DFT results

Compound & Symmetry & System & Method & Result \\
\hline
trigonal Nb2C & P-31m & at the lattice parameters of W2C & LAK & N(E) within ~0.2 eV of EF 0.378 states/eV per atom \\
monoclinic Au2HgSiSSe3 & Cm & - & PET-MAD-S 1.6 (machine-learned potential) & mean atomic volume 24.9 Å³ per atom \\